DFT results

[r2SCAN meta-GGA] a-In–Ga–Zn–O with cation ratio In:Ga:Zn = 1:2:1, In atom (bonded to 5 O; 3.49 Å from the defect) at an O vacancy holding one H (charge -1; as H on metal; the missing O was bonded to 1 In, 2 Ga and 1 Zn; nearest metals Zn at 1.8 Å, In at 2.2 Å, Ga at 2.4 Å, Ga at 3.1 Å and Zn at 3.4 Å) (remark: not checked against measurements; a learned potential made the glass; it may ionize in a larger cell; metals trap two of the electrons, and in HSE06 such forms are almost never as stable as charge +1; without the cell's charged background, about 0.2 eV higher per unit of positive charge; with the core hole its sign may differ): In 1s binding energy shift in the initial-state approximation, relative to the In mean in the pristine film = 0.12 eV, In 1s BE shift (initial state only, same atom, defective minus pristine) = 0.18 eV
[r2SCAN meta-GGA] amorphous InGaZnO₄ with a low mass density of 4.75 g cm⁻³, O atom (bonded to 1 Ga and 2 Zn; 3.97 Å from the defect) at interstitial H (charge +1; as a hydroxyl; nearest metals Ga at 2.4 Å, Zn at 2.6 Å, Ga at 3.2 Å, In at 3.2 Å and Ga at 3.4 Å) (remark: not checked against measurements; a learned potential made the glass; includes a lasting rearrangement of the glass; without the cell's charged background, about 0.2 eV higher per unit of positive charge; with the core hole its sign may differ): O 1s binding energy shift in the initial-state approximation, relative to the O mean in the pristine film = -0.27 eV, O 1s BE shift (initial state only, same atom, defective minus pristine) = 0.10 eV